{"compound": "RbBSe3", "space_group": "P21/c", "system": "+0.8% biaxial strain in the (100) plane", "method": "r²SCAN+D3(BJ)", "mean electron effective mass [electron masses]": 1.04}
{"compound": "Ca₃La₃Sn₂", "space_group": "No. 47", "method": "optB88-vdW", "formation energy [eV per atom]": -0.42}